First-principles data

We ran DFT-HSE06 on CaCu2S2 (space group P-3m1) and found that its volume is 17.5 Å³ per atom.
When tetragonal RuTaO4 (space group I41md, No. 109) is calculated with DFT-r2SCAN, the volume is 11.2 Å³ per atom.
We ran DFT-HSE06 on LaPa2O6 (space group P-3m1) and found that its volume is 13.9 Å³ per atom.
When triclinic Dy30O43(SO2) (space group P-1, No. 2) (non-spin-polarized) is calculated with DFT-r2SCAN, the volume is 13.8 Å³ per atom.
We ran DFT-r2SCAN on tetragonal CaPd2Ge2 (space group I4/mmm, No. 139) and found that its volume is 18.8 Å³ per atom.
We ran DFT-r2SCAN on monoclinic Mn9Co8CdAl18 (space group C2/m, No. 12) and found that its volume is 12.9 Å³ per atom.
When monoclinic palladium(II) selenate (space group C2/c, No. 15) is calculated with r²SCAN+rVV10, the volume is 14.0 Å³ per atom.
We ran DFT-r2SCAN on tetragonal ZrNbPd6 (space group P4/mmm, No. 123) and found that its volume is 15.7 Å³ per atom.
We ran HSEsol on cubic Cs16NaAg7Nd8Br48 (space group Fm-3m, No. 225) and found that its volume is 36.3 Å³ per atom.
When monoclinic Mg4Cu (space group C2/m, No. 12) is calculated with DFT-r2SCAN, the volume is 20.1 Å³ per atom.
We ran DFT-r2SCAN on tetragonal Eu2CuH6 (space group I4/mmm, No. 139) and found that its volume is 10.2 Å³ per atom.
We ran r²SCAN+U on monoclinic Mn2VO5 (space group C2/c, No. 15) and found that its volume is 12.3 Å³ per atom.
We ran r²SCAN+rVV10 on Sc5Ti3N8 (space group R-3m) and found that its volume is 10.5 Å³ per atom.
When ZrS3 (space group P21/m) is calculated with optB86b-vdW, the volume is 20.8 Å³ per atom.
When K2PtSe2 (space group Immm) is calculated with r²SCAN+rVV10, the volume is 26.4 Å³ per atom.
We ran r²SCAN+rVV10 on monoclinic K2CdSnO4 (space group C2, No. 5) and found that its volume is 17.1 Å³ per atom.
We ran r²SCAN+rVV10 on orthorhombic Ge2SiSe6 (space group Ibam, No. 72) and found that its volume is 27.2 Å³ per atom.
When monoclinic Zn16PSe15 (space group Cm, No. 8) is calculated with r²SCANh, the volume is 22.5 Å³ per atom.
When orthorhombic Hf3Cu2Ge3 (space group Cmcm, No. 63) is calculated with DFT-r2SCAN, the volume is 16.4 Å³ per atom.
We ran DFT-r2SCAN on monoclinic Ti5S2 (space group C2/c, No. 15) and found that its volume is 15.3 Å³ per atom.
When orthorhombic Nd4AsTe3 (space group Cmmm, No. 65) is calculated with r²SCAN+rVV10, the volume is 30.7 Å³ per atom.
When orthorhombic TlCuHf2Se5 (space group Cmcm, No. 63) is calculated with r²SCAN+rVV10, the volume is 24.5 Å³ per atom.
When orthorhombic La3Zn3Al2 (space group Cmcm, No. 63) is calculated with DFT-r2SCAN, the volume is 24.1 Å³ per atom.
We ran DFT-r2SCAN on rhombohedral La2(CN2)3 (space group R-3c, No. 167) and found that its volume is 19.4 Å³ per atom.